Simulation summary

GGA-PBE predicts that Hf5Sc2O13 (space group P1) has an E_form of -3.4 eV/atom.